CsRb3Tl2Cl10 (Pmm2); HSE06 hybrid DFT; mean distance from Rb to its 10 nearest neighbours 3.708 Å
Ag3RbK2O6 (P2/m); r2SCAN meta-GGA; mean distance from Rb to its 10 nearest neighbours 2.916 Å; mean distance from K to its 10 nearest neighbours 2.887 Å